First-principles data

Task: estimate the rev-vdW-DF2 result for solid Sn(tBu)Cl3 (molecular crystal, space group P21/m, 2 formula units per primitive cell).
Answer: mean Sn–Cl bond distance 2.383 Å, mean Sn–C bond distance 2.256 Å, closest intermolecular Cl···H contact 2.67 Å, closest intermolecular Cl···C contact 3.70 Å, shortest intermolecular H···H distance 2.53 Å and closest intermolecular Sn···Cl contact 3.88 Å